At the HSE06 level, MoO2F2 [Cmcm] shows a calculated VBM–CBM gap of 4.28 eV.
At the LDA level, a (0001)-oriented Fe4CoAl2 surface [R-3m] (17.3 Å thick film) shows a calculated VBM–CBM gap of 0.00 eV.
According to PBEsol, a (111)-oriented Rb2ReCl6 surface [Fm-3m] (17.2 Å thick film) (remark: not the ground state) has a calculated VBM–CBM gap of 0.91 eV.
At the HISS+SOC level, a (010)-oriented slab of Rb2AgNbS4 (around 14 angstroms thick, outermost sulfur swapped out for tellurium) shows a calculated VBM–CBM gap of 2.14 eV.